First-principles data

We ran rev-vdW-DF2 on AuAsS (Pca21) and found that its volume is 22.1 Å³ per atom.

We ran optB86b-vdW on a neutral Sn vacancy in Y3RuAl3Sn2 (P31m) (27-atom cell, from the pure elements) (remark: doubtful: it includes the strain energy of another functional's geometry) and found that its defect formation energy is 2.57 eV.

When the (101) surface of HfMnAu4 (P4/mmm) (9.6 Å film) is calculated with PBEsol+DMFT, the largest lasting moment of a d shell in the paramagnet is 3.918 μB and the largest instantaneous moment of a d shell is 3.992 μB.

When a neutral N-on-C antisite in Ti5Al2CN2 (R-3m) (40-atom cell) is calculated with DFT-PBEsol, the density of states within about 0.4 eV of the Fermi level is 0.436 states/eV per atom.

When the (110) surface of Ti4TaFe5 (P4/mmm) (film thickness 6.2 Å) is calculated with DFT-PBEsol, the mean distance to the nearest neighbour is 2.486 Å, the distance between the film's outermost nuclei is 4.349 Å and the shortest distance between two atoms is 2.417 Å.

When a neutral Bi antisite on the Li site (Bi_Li) in LiRuBi2O6 (P21/c) (supercell of 40 atoms) is calculated with DFT-r2SCAN (remark: not the ground state), the calculated gap between filled and empty levels is 0.000 eV.

When Sn substituting for Bi (site 2 of 2) in BaBiO3 (R3) (1 in 8) is calculated with r2SCAN+D3(BJ)-ATM, the substitution energy is -2.09 eV.

We ran AM05 on a neutral Sn interstitial (Sn_i) in Mg4SnSiO8 (P3m1) (42-atom cell, μ_i = μ_i(pure element)) (remark: doubtful: it includes the strain energy of another functional's geometry) and found that its defect formation energy is 3.29 eV.